DFT results

* ScZrP (space group Pnma): r2SCAN, from the optical spectrum Drude plasma frequency 2.07 eV
* Li4Au2InGe (space group P-4m2): r2SCAN, from the optical spectrum Drude plasma frequency 6.07 eV